Simulation summary

At the optB88-vdW//r2SCAN+rVV10 level, tetrakis(dimethylamido)hafnium adsorbed on a full inhibitor layer of HCOOH (bound by HCOOH + NH2* → CHO2* + NH3; 4.3 per nm²), less one molecule per cell, on amorphous Si3N4 surface with 4.3 NH2 nm⁻² and 4.3 NH nm⁻² (supercell area of 1.16 nm²) (remark: not checked against measurements; one patch of a glass that a learned potential made; the slab has a lower form) shows a molecular E_ads, negative for exothermic adsorption of -1.27 eV.

According to transition-state theory on ωB97M-V//r2SCAN+rVV10, (cyclopentadienyl)tris(dimethylamido)hafnium adsorbed on a full inhibitor layer of butyltrihydroxysilane (bound by Si(nBu)(OH)3 + H* → SiC4H11O2* + H2O; 2.8 per nm²), less one molecule per cell, on a-SiO2 with an OH site density of 4.1 sites/nm² (10 Pa gas pressure, 1.45 nm² cell) (remark: not checked against measurements; a better pose may have been missed; one patch of a glass that a learned potential made; the slab has a lower form; with estimated vibrations) has a log10 of the fractional coverage of physisorbed or chemisorbed intact molecules in equilibrium with the gas at 250 °C, not counting reactions of -7.0.